Calculated properties

Task: estimate the r2SCAN+rVV10 result for the (0001) face of Bi₂SbTe₃ [P3̄m1].
Answer: specific surface energy 0.16 J/m^2

Task: estimate the r²SCAN result for the (112̄0) face of V₅Si₃B [P6₃/mcm].
Answer: specific surface energy 2.63 J/m^2

Q: What does r2SCAN+D4 give for the (0001) face of Sb₈Te₃ [R3̄m]?
A: The specific surface energy is 0.18 J/m^2.

Q: What does r²SCAN give for the (150) surface of ZrPdAs [Pmmn]?
A: The specific surface energy is 1.42 J/m^2.

Task: estimate the r²SCAN result for the (110) face of Ag₈PdGa₇O₁₆ [C2/m].
Answer: specific surface energy 1.26 J/m^2

Task: estimate the r2SCAN+rVV10 result for the (011̄1) face of SbTe₂ [P3̄m1].
Answer: specific surface energy 0.30 J/m^2

Q: What does r²SCAN give for the (121) face of Tm₃Pd₄Ge₄ [Immm]?
A: The specific surface energy is 1.21 J/m^2.

Task: estimate the r2SCAN+rVV10 result for the (210) face of MgSnN₂ [Pna2₁] (remark: may be polar).
Answer: specific surface energy 2.06 J/m^2

Task: estimate the r²SCAN result for the (100) face of H-type La₂Si₂O₇ (remark: perhaps lowered by a distortion).
Answer: specific surface energy 0.84 J/m^2

Task: estimate the r2SCAN+rVV10 result for the (010) surface of Ti5Sb3 [Pnma].
Answer: specific surface energy 1.16 J/m^2

Q: What does r²SCAN give for the (011) face of MnGa₇Al₂₄N₃₂ [Cm] (remark: may be polar)?
A: The specific surface energy is 2.26 J/m^2.

Q: What does r2SCAN+rVV10 give for the (10-11) surface of LiTmTe2 [P-3m1]?
A: The specific surface energy is 0.59 J/m^2.

Task: estimate the r2SCAN+rVV10 result for the (001) face of Tl₂MnCl₄ [P2₁/m].
Answer: specific surface energy 0.22 J/m^2

Q: What does r2SCAN+rVV10 give for the (112) surface of ScIrGe [Pnma]?
A: The specific surface energy is 1.96 J/m^2.

Task: estimate the r²SCAN result for the (011) face of BaLaAlO₄ [P2₁2₁2₁].
Answer: specific surface energy 1.06 J/m^2

Q: What does r²SCAN give for the (0001) surface of Hf2CSe [P63/mmc]?
A: The specific surface energy is 1.37 J/m^2.

Q: What does r²SCAN give for the (20-1) surface of Ag2Au2In [C2/c]?
A: The specific surface energy is 0.81 J/m^2.

Q: What does r²SCAN give for the (211) face of Ti₃InO [Pm3̄m]?
A: The specific surface energy is 1.59 J/m^2.

Q: What does r2SCAN+rVV10 give for the (210) face of BaCu₂S₂ [Pnma]?
A: The specific surface energy is 0.73 J/m^2.

Task: estimate the r2SCAN+rVV10 result for the (100) face of BiOS [Cmce].
Answer: specific surface energy 0.59 J/m^2

Task: estimate the r²SCAN result for the (151) face of Tb₂Zn₂Ga₃ [Cmcm].
Answer: specific surface energy 1.19 J/m^2

Q: What does r²SCAN give for the (102̄) face of monoclinic Gd₂SiO₅?
A: The specific surface energy is 0.94 J/m^2.

Q: What does r²SCAN give for the (122) surface of Sm4PdO7 [P-1]?
A: The specific surface energy is 1.24 J/m^2.

Task: estimate the r²SCAN result for the (010) surface of Zn2WO4 [C2/c].
Answer: specific surface energy 0.29 J/m^2

Q: What does r²SCAN give for the (111) face of MAB phase Mn₂AlB₂?
A: The specific surface energy is 2.07 J/m^2.

Q: What does r²SCAN give for the (111) face of Y₄MgPd [F4̄3m]?
A: The specific surface energy is 1.01 J/m^2.

Task: estimate the r2SCAN+rVV10 result for the (100) face of NaPaO₃ [Pm3̄m] (remark: may be polar).
Answer: specific surface energy 1.55 J/m^2

Task: estimate the r2SCAN+rVV10 result for the (211) face of YNiB₄ [I4/mmm] (no spin).
Answer: specific surface energy 2.62 J/m^2

Q: What does RPBE give for the (011) surface of TlBi [P21/m]?
A: The specific surface energy is 0.09 J/m^2.

Q: What does r²SCAN give for the (001) face of Fe₂Rh [Cmcm]?
A: The specific surface energy is 2.33 J/m^2.

Task: estimate the r²SCAN result for the (103) face of Ta₃Tc [P4/mmm].
Answer: specific surface energy 3.07 J/m^2

Q: What does r²SCAN give for the (401̄) face of CsCu₃S₂ [C2/m]?
A: The specific surface energy is 0.34 J/m^2.